First-principles data

According to GGA-PBEsol, the (110) surface of Y2NiZn in P4/mmm (12.1 Å film) has a D(E) averaged from about 0.2 eV below to about 0.2 eV above EF of 0.717 states/eV per atom.
At the HISS level, a (001) thin film of IrPt (~8 Å thick, outermost Ir replaced by Ni) shows a D(E) averaged from about 0.2 eV below to about 0.2 eV above EF of 0.822 states/eV per atom.
At the optB88-vdW level, ZrTaC₂(010) in Pmmn (thickness t = 6.8 Å) shows a D(E) averaged from about 0.2 eV below to about 0.2 eV above EF of 0.283 states/eV per atom.
According to WC, NaCl-type SnAs has a D(E) averaged from about 0.2 eV below to about 0.2 eV above EF of 0.328 states/eV per atom and a mean magnitude of the group velocity on the Fermi surface of 14.58 10⁵ m/s.
According to HISS, MgIr₂In(110) in Fm3̄m (thickness t = 6.7 Å) has a D(E) averaged from about 0.2 eV below to about 0.2 eV above EF of 0.238 states/eV per atom.
According to DFT-LDA, Pd₅Zn(101̄0) in P6̄2m (thickness t = 12.3 Å) has a D(E) averaged from about 0.2 eV below to about 0.2 eV above EF of 1.627 states/eV per atom.
At the HSEsol level, SrMnSb₂(101) in P4/nmm (thickness t = 4.1 Å) (remark: not the ground state) shows a D(E) averaged from about 0.2 eV below to about 0.2 eV above EF of 0.340 states/eV per atom, a spin polarisation in the vicinity of the Fermi level of -68.74 % and a max. atomic spin moment ms of 4.404 Bohr magnetons.
According to PBEsol+SOC, SrVCoP₂ in I4̄m2 has a D(E) averaged from about 0.2 eV below to about 0.2 eV above EF of 0.847 states/eV per atom, a max. atomic spin moment ms of 0.400 Bohr magnetons and a max. abs. orbital moment on a single atom of 0.005 Bohr magnetons.
At the HSEsol level, D024 TiPt₃(0001) in P6₃/mmc (thickness t = 4.5 Å) shows a D(E) averaged from about 0.2 eV below to about 0.2 eV above EF of 0.773 states/eV per atom.
At the r2SCAN+D3(BJ)-ATM+SOC level, AgCu₃ in Imma shows a D(E) averaged from about 0.2 eV below to about 0.2 eV above EF of 0.274 states/eV per atom.
At the r²SCAN level, the (100) surface of Pd5Ni7 in C2/m (11.7 Å film) shows a D(E) averaged from about 0.2 eV below to about 0.2 eV above EF of 0.858 states/eV per atom, a spin polarisation in the vicinity of the Fermi level of -69.21 % and a max. atomic spin moment ms of 1.125 Bohr magnetons.
At the r²SCAN level, AgIn₄(110) in I4/mmm (thickness t = 9.3 Å) (remark: doubtful) shows a D(E) averaged from about 0.2 eV below to about 0.2 eV above EF of 0.435 states/eV per atom.
According to GGA-PBEsol, BaAg₂InSe₄(100) in I4̄2m (thickness t = 7.2 Å) has a D(E) averaged from about 0.2 eV below to about 0.2 eV above EF of 0.878 states/eV per atom.
At the DFT-LDA level, WPt₃Cu₂(101) in P4/mmm (thickness t = 10.7 Å) shows a D(E) averaged from about 0.2 eV below to about 0.2 eV above EF of 0.643 states/eV per atom.
At the GGA-PBEsol level, AuCu₅(100) in Cmmm (thickness t = 11.0 Å) shows a D(E) averaged from about 0.2 eV below to about 0.2 eV above EF of 0.311 states/eV per atom.
At the vdW-DF level, Co₄NiCu(112̄0) in P3m1 (thickness t = 4.9 Å) shows a D(E) averaged from about 0.2 eV below to about 0.2 eV above EF of 1.206 states/eV per atom, a spin polarisation in the vicinity of the Fermi level of -73.98 % and a max. atomic spin moment ms of 1.864 Bohr magnetons.
At the HSE level, HfNb₂P(010) in Cmcm (thickness t = 14.7 Å) shows a D(E) averaged from about 0.2 eV below to about 0.2 eV above EF of 0.467 states/eV per atom.
At the r2SCAN+D3(BJ)+SOC level, PtPd₃(112̄0) in P6̄m2 (thickness t = 8.2 Å) (remark: doubtful) shows a D(E) averaged from about 0.2 eV below to about 0.2 eV above EF of 1.895 states/eV per atom.
At the r²SCAN level, Sc₂Ni₂Si(100) in Immm (thickness t = 3.9 Å) shows a D(E) averaged from about 0.2 eV below to about 0.2 eV above EF of 0.870 states/eV per atom.
According to GGA-PBEsol, the (101) surface of MgZr3Co2 in P4/mmm (5.9 Å film) (remark: doubtful) has a D(E) averaged from about 0.2 eV below to about 0.2 eV above EF of 1.089 states/eV per atom.
According to optPBE-vdW, NbMo(110) in Fd3̄m (thickness t = 9.0 Å) (remark: doubtful) has a D(E) averaged from about 0.2 eV below to about 0.2 eV above EF of 0.955 states/eV per atom.
At the HSE level, Pt₃Al₂(101̄1) in P6₃/mmc (thickness t = 8.8 Å) shows a D(E) averaged from about 0.2 eV below to about 0.2 eV above EF of 0.239 states/eV per atom.
At the r²SCAN level, the (101) surface of Zr5Al3 in I4/mcm (12.0 Å film) shows a D(E) averaged from about 0.2 eV below to about 0.2 eV above EF of 1.154 states/eV per atom.
According to GGA-PBEsol, the (110) surface of PtIn5 in I4/mcm (3.5 Å film) has a D(E) averaged from about 0.2 eV below to about 0.2 eV above EF of 0.560 states/eV per atom.